Lu2S3 (lutetium sulfide) (R-3, rhombohedral) / GGA-PBEsol / static dielectric constant ε0: 15.3
LiBaInBi2 (I-4m2, tetragonal) / DFT-LDA / mean atomic volume: 30.2 Å³ per atom